Calculated properties

r²SCAN gives MgO in R-3m a magnetic moment of 0.00 Bohr magnetons per atom. learned potential, on a structure that it relaxed and DFT didn't gives a (0 0 1) slab of Au2Ge5 in Pmma, #51 a ML-potential ΔE_ads(OH) on the ML-relaxed, not DFT-relaxed, structure of 0.96 eV. r²SCAN gives Na3LaMo4O12 in Im-3, #204 a compression modulus of 159 GPa. r²SCAN predicts that the (331) surface of C15 Laves phase BaPd2 in Fd-3m has a surface energy of 0.91 J m-2.